{"formula": "iridium oxide (IrO2)", "sg": "P42/mnm", "case": "antimony substituting for oxygen (Sb_O)", "xc": "r2SCAN", "remark": "not checked against measurements", "solution energy (against bulk Sb and O2) [eV]": 7.53}
{"formula": "niobium carbide (NbC)", "sg": "Fm-3m", "case": "antimony interstitial (Sb_i)", "xc": "r2SCAN", "remark": "not checked against measurements; it pushes an atom of C off its site", "solution energy (against bulk Sb) [eV]": 11.44}
{"formula": "Nb_i in amorphous Si3N4", "case": "charge state +3, EF at midgap, averaged over the lowest-energy site of each cell", "xc": "PBEsol on r²SCAN geometries", "remark": "not checked against measurements; a learned potential made the glass; the guest binds to a flaw of the glass in some cells; this method may prefer other sites", "solution energy (against bulk Nb) [eV]": 2.94, "solution energy (against a free Nb atom) [eV]": -4.77}
{"formula": "palladium silicide (Pd2Si)", "sg": "P-62m", "case": "tantalum substituting for palladium (Ta_Pd), lowest of the nonequivalent sites, elemental-reference or zero-vacancy-energy bounds for the rich limits, equilibrium with other compounds disregarded", "xc": "r2SCAN", "remark": "not checked against measurements", "solution energy (Pd-rich, Ta from bulk Ta) [eV]": 1.15, "solution energy (Si-rich, Ta from bulk Ta) [eV]": 0.11}
{"formula": "Pt_i in amorphous Si2N2O", "case": "charge state +1, EF at midgap, averaged over the lowest-energy site of each cell", "xc": "r²SCAN+rVV10 on r²SCAN geometries", "remark": "not checked against measurements; a learned potential made the glass; the guest binds to a flaw of the glass in some cells", "solution energy (against bulk Pt) [eV]": 2.94, "solution energy (against a free Pt atom) [eV]": -3.17}
{"formula": "ruthenium dioxide (RuO2)", "sg": "P42/mnm", "case": "Cl at a vacancy trap on the Ru sublattice, Cl adjacent to 1 O, relative to the defect-free crystal and gas-phase Cl2, pure Ru as reservoir for the removed Ru", "xc": "r²SCAN+rVV10 on rescaled r²SCAN geometries", "remark": "not checked against measurements; run without spin, though r2SCAN would give the crystal moments", "solution energy (without zero-point energy) [eV]": 5.61, "solution energy (with zero-point energy from r2SCAN) [eV]": 5.65}
{"formula": "rhodium aluminide (RhAl)", "sg": "Pm-3m", "case": "scandium substituting for aluminum (Sc_Al)", "xc": "r2SCAN", "remark": "not checked against measurements", "solution energy (against bulk Sc and bulk Al) [eV]": 0.10}
{"formula": "titanium trialuminide (TiAl3)", "sg": "I4/mmm", "case": "antimony substituting for titanium (Sb_Ti), rich limits from the elemental reference phases or the onset of spontaneous vacancy formation, neglecting secondary compound phases", "xc": "PBEsol on r²SCAN geometries", "remark": "not checked against measurements", "solution energy (Ti-rich, Sb from bulk Sb) [eV]": 3.32, "solution energy (Al-rich, Sb from bulk Sb) [eV]": 1.70}
{"formula": "Ta2AlC", "sg": "P63/mmc", "case": "nickel substituting for tantalum (Ni_Ta)", "xc": "r2SCAN", "remark": "not checked against measurements", "solution energy (against bulk Ni and bulk Ta) [eV]": 2.28}
{"formula": "hafnium (Hf)", "sg": "P63/mmc", "case": "bound vacancy–boron pair, vacancy creation plus B insertion beside 6 Hf, B2H6 dissociating to supply B and give off H2", "xc": "PBEsol on rescaled r²SCAN geometries", "remark": "not checked against measurements; a site further from the vacancy may bind it more", "solution energy (without zero-point energy) [eV]": 2.06, "solution energy (with zero-point energy from r2SCAN) [eV]": 1.74}
{"formula": "non-crystalline InGaZnO4", "case": "one Kr atom, lowest-energy interstitial site of one cell, centre 2.09 Å from the nearest pristine host atom, shortest contact with the host Kr···O 2.74 Å", "xc": "PBE0-D3(BJ) on r²SCAN+rVV10 geometries", "remark": "not checked against measurements; a learned potential made the glass; bonds of the glass change", "solution energy (from the free gas, negative if bound) [eV]": 2.18}
{"formula": "non-crystalline Na2Si2O5", "case": "one H2O molecule, lowest-energy interstitial site of one cell, centre 1.88 Å from the nearest pristine host atom, shortest contact with the host H···O 1.55 Å", "xc": "r²SCAN+rVV10", "remark": "not checked against measurements; a learned potential made the glass; bonds of the glass change; for the intact gas, which may also react with the glass", "solution energy (from the free gas, negative if bound) [eV]": -1.34, "zero-point correction to the solution energy [eV]": 0.12}
{"formula": "extra Ge atom in organosilicate glass (SiCOH) whose bridges are one-quarter CH2", "case": "charge state +2, EF at midgap, averaged over the lowest-energy site of each cell", "xc": "HSE06 on r²SCAN geometries", "remark": "not checked against measurements; the glass is a bond-switching model", "solution energy (against a free Ge atom) [eV]": 1.08}
{"formula": "non-crystalline SiBCN with 8 atom % H (represented by Si28B24N54C8H10)", "case": "one NO molecule, lowest-energy interstitial site of one cell, centre 3.01 Å from the nearest pristine host atom, shortest contact with the host N···H 2.44 Å", "xc": "r²SCAN on r²SCAN+rVV10 geometries", "remark": "not checked against measurements; the glass is a bond-switching model; the search can miss sites where the gas takes an electron or reacts; for the intact gas, which may also react with the glass", "solution energy (from the free gas, negative if bound) [eV]": -0.22}
{"formula": "niobium diboride (NbB2)", "sg": "P6/mmm", "case": "tin substituting for boron (Sn_B)", "xc": "RPBE on r²SCAN geometries", "remark": "not checked against measurements", "solution energy (against bulk Sn and bulk B) [eV]": 8.35}
{"formula": "non-crystalline Al3O3N", "case": "one Ne atom, lowest-energy interstitial site of one cell, centre 2.24 Å from the nearest pristine host atom, shortest contact with the host Ne···O 2.38 Å", "xc": "r²SCAN+rVV10", "remark": "not checked against measurements; a learned potential made the glass", "solution energy (from the free gas, negative if bound) [eV]": 0.82, "zero-point correction to the solution energy [eV]": 0.04}
{"formula": "Zn_i in amorphous Zr2Al2O7", "case": "charge state q = 0, lowest-energy site per supercell, averaged over supercells", "xc": "HSE06 on r²SCAN geometries", "remark": "not checked against measurements; a learned potential made the glass; charge or spin leaves the guest in some cells", "solution energy (against a free Zn atom) [eV]": 1.06}
{"formula": "Ta5N6", "sg": "P63/mcm", "case": "rhenium substituting for tantalum (Re_Ta), most favorable crystallographically distinct site", "xc": "RPBE on r²SCAN geometries", "remark": "not checked against measurements", "solution energy (against bulk Re and bulk Ta) [eV]": 2.69}
{"formula": "TiAlN2", "sg": "I41/amd", "case": "C at a vacancy trap on the Al sublattice, C with 1 N neighbours, host N displaced off lattice sites, vacancy formation included, C from CH4 releasing H2, removed Al referenced to the pure element", "xc": "PBEsol on rescaled r²SCAN geometries", "remark": "not checked against measurements; a site further from the vacancy may bind it more", "solution energy (without zero-point energy) [eV]": 7.57, "solution energy (with zero-point energy from r2SCAN) [eV]": 7.05}
{"formula": "pentatitanium trisilicide (Ti5Si3)", "sg": "P63/mcm", "case": "yttrium substituting for silicon (Y_Si), rich limits from the elemental reference phases or the onset of spontaneous vacancy formation, neglecting secondary compound phases", "xc": "r2SCAN", "remark": "not checked against measurements", "solution energy (Ti-rich, Y from bulk Y) [eV]": 3.36, "solution energy (Si-rich, Y from bulk Y) [eV]": 5.53}
{"formula": "molybdenum disilicide (MoSi2)", "sg": "I4/mmm", "case": "cobalt interstitial (Co_i)", "xc": "PBEsol on r²SCAN geometries", "remark": "not checked against measurements; may not be converged with the cell's size", "solution energy (against bulk Co) [eV]": 2.10}
{"formula": "Nb4N3", "sg": "I4/mmm, #139", "case": "silver on the nitrogen site, most favorable crystallographically distinct site, rich conditions limited only by the pure elements or spontaneous vacancies, no other intermetallics or compounds included", "xc": "optB86b-vdW on r²SCAN geometries", "remark": "not checked against measurements", "solution energy (Nb-rich, Ag from bulk Ag) [eV]": 5.84, "solution energy (N-rich, Ag from bulk Ag) [eV]": 8.52}
{"formula": "nickel monosilicide (NiSi)", "sg": "Pnma", "case": "Br at a vacancy trap on the Ni sublattice, Br with 5 Ni and 3 Si neighbors, one Si leaving its site to form the antisite Si_Ni, incl. vacancy formation, μ_Br from Br2(g), μ_Ni from pure Ni", "xc": "r²SCAN+rVV10 on rescaled r²SCAN geometries", "remark": "not checked against measurements", "solution energy (without zero-point energy) [eV]": 5.41, "solution energy (with zero-point energy from r2SCAN) [eV]": 5.43}
{"formula": "OsAl", "sg": "Pm-3m", "case": "antimony substituting for aluminum (Sb_Al)", "xc": "optB86b-vdW on r²SCAN geometries", "remark": "not checked against measurements", "solution energy (against bulk Sb and bulk Al) [eV]": 1.90}
{"formula": "HfC", "sg": "Fm-3m", "case": "Ni on Hf's site, rich limits set by the pure elements or spontaneous vacancies, ignoring other compounds", "xc": "RPBE on r²SCAN geometries", "remark": "not checked against measurements", "solution energy (Hf-rich, Ni from bulk Ni) [eV]": 4.85, "solution energy (C-rich, Ni from bulk Ni) [eV]": 3.73}
{"formula": "Ti2AlN", "sg": "P63/mmc", "case": "bismuth substituting for nitrogen (Bi_N)", "xc": "PBEsol on r²SCAN geometries", "remark": "not checked against measurements", "solution energy (against bulk Bi and N2) [eV]": 11.54}
{"formula": "Ni_i in amorphous Y2O3", "case": "charge state -1, EF at midgap, averaged over the lowest-energy site of each cell", "xc": "DD-PBE0 on r²SCAN geometries", "remark": "not checked against measurements; a learned potential made the glass; charge or spin leaves the guest in some cells; the glass settled further in some cells", "solution energy (against a free Ni atom) [eV]": -0.33}
{"formula": "non-crystalline ZrSiO4", "case": "one Ar atom, lowest-energy interstitial site of one cell, centre 2.78 Å from the nearest pristine host atom, shortest contact with the host Ar···O 2.94 Å", "xc": "r²SCAN+rVV10", "remark": "not checked against measurements; a learned potential made the glass", "solution energy (from the free gas, negative if bound) [eV]": -0.12, "zero-point correction to the solution energy [eV]": 0.02}
{"formula": "trimolybdenum silicide (Mo3Si)", "sg": "Pm-3n", "case": "aluminum substituting for silicon (Al_Si)", "xc": "optB86b-vdW on r²SCAN geometries", "remark": "not checked against measurements", "solution energy (against bulk Al and bulk Si) [eV]": 0.25}
{"formula": "Co_i in amorphous ZrO2", "case": "charge state +2, EF at midgap, averaged over the lowest-energy site of each cell", "xc": "HSE06 on r²SCAN geometries", "remark": "not checked against measurements; a learned potential made the glass", "solution energy (against a free Co atom) [eV]": -4.91}
{"formula": "amorphous As2Se3", "case": "one NH3 molecule, at one cell's lowest site, centred 2.76 Å from the nearest atom of the undisturbed glass, closest contact N to As 2.42 Å", "xc": "rev-vdW-DF2 on r²SCAN+rVV10 geometries", "remark": "not checked against measurements; a learned potential made the glass", "solution energy (from the free gas, negative if bound) [eV]": -0.76}
{"formula": "niobium (Nb)", "sg": "Im-3m", "case": "substitutional manganese (Mn_Nb)", "xc": "RPBE on r²SCAN geometries", "remark": "not checked against measurements", "solution energy (against bulk Mn) [eV]": 0.22}